MACE-MPA-0 (machine-learned potential) predicts that PtCo₄ [I4/m] has an enthalpy of formation of -0.04 eV atom⁻¹. RPA@r2SCAN gives HgCN₂ [R-3m] an enthalpy of formation of 0.62 eV atom⁻¹. In the lab, HgCN2 (phase not stated) shows a formation enthalpy of 276 kJ/mol (298 K). rVV10 gives SiGeSe₂S₂ [P2₁] ((2,2) superlattice) an enthalpy of formation of -0.43 eV atom⁻¹. RPA@r2SCAN predicts that IrPtAl₂ [R-3m] ((2,2) superlattice) has an enthalpy of formation of -0.92 eV atom⁻¹. r²SCAN predicts that Ag₂CuNi [Cmm2] ((2,2) superlattice) (remark: doubtful: it includes the strain energy of another functional's geometry) has an enthalpy of formation of 0.16 eV atom⁻¹. SevenNet-0 (machine-learned potential) gives TaNbMo₈ [P4/m] ((1,1) superlattice) an enthalpy of formation of -0.13 eV atom⁻¹. HSE06 gives ScSeF [P4/nmm] an enthalpy of formation of -2.77 eV atom⁻¹. HSE06 gives TaNbPd₂ [Pmma] ((1,1) superlattice) an enthalpy of formation of -0.45 eV atom⁻¹.